Computed values

formula & symmetry & system & functional & remark & result & measured \\
\hline
MgLa$_{2}$GeO$_{6}$ & R-3 & $\mathrm{As_{O}}$ center, 1 in every 18 substituted & r2SCAN+rVV10 & - & substitution energy 8.26 eV & - \\
Pd$_{5}$BiSe & P4/mmm & $\mathrm{Pd_{Bi}}^{×}$ center, 28 atoms per supercell & DFT-PBEsol & doubtful: the average over energy may be far from the value at the Fermi level itself, and can even change the other way & density of states within about 0.4 eV of the Fermi level 0.663 states/eV per atom & - \\
(10-10)-oriented CoPt$_{2}$ surface & P-62m & thickness t = 6.3 Å & HISS & - & density of states within about 0.2 eV of the Fermi level 0.313 states/eV per atom; spin polarisation near the Fermi level -33.57 %; largest spin moment on one atom 2.555 μB & - \\
4Hb-TaSe$_{2}$ & - & - & r2SCAN+D3(BJ) & - & lattice constant a 3.470 Å; lattice constant c 25.17 Å & a = 3.46, c = 25.188 Å (4Hb) \\
MoSeTe & Pnnm & freestanding sheet, 3-layer slab & r2SCAN+D3(BJ) & - & cleavage energy 0.47 J/m2 & - \\
Zr$_{5}$Ti$_{2}$N$_{7}$ & I4/mmm & $\mathrm{Ta_{Zr}}$ center (site 2 of 3), 4% Ta-doped & DFT-HSE06 & - & density of states within about 0.4 eV of the Fermi level 0.321 states/eV per atom & - \\
La$_{2}$Pt$_{8}$P & Cm & $\mathrm{La_{Pt}}^{×}$ center (site 2 of 5), 33-atom cell, chemical potentials of the pure elements & DFT-HSE06 & doubtful: it includes the strain energy of another functional's geometry & formation energy 2.43 eV & - \\
C15 NbCo2 & Fd-3m & Pb substituting for Nb, 1 in 8 & DFT-HSE06 & - & substitution energy 1.10 eV & - \\
(11-20)-oriented Mn$_{2}$ZnC surface & R-3m & thickness t = 5.6 Å & DFT-r2SCAN & - & density of states within about 0.2 eV of the Fermi level 0.554 states/eV per atom; spin polarisation near the Fermi level -20.78 %; largest spin moment on one atom 3.333 μB & - \\
Hf4Ti3N7 & R3m & C substituting for N (site 5 of 7), 4.76% C & r2SCAN+SOC & - & density of states within about 0.4 eV of the Fermi level 0.339 states/eV per atom & - \\
Ti4AgAl5 & P4/mmm & - & r2SCAN+D3(BJ) & - & formation energy -0.39 eV/atom & - \\
(100)-oriented Ga$_{4}$NAs$_{2}$Sb surface & I-42m & thickness t = 5.5 Å & DFT-HSE06 & - & calculated band gap 0.00 eV & - \\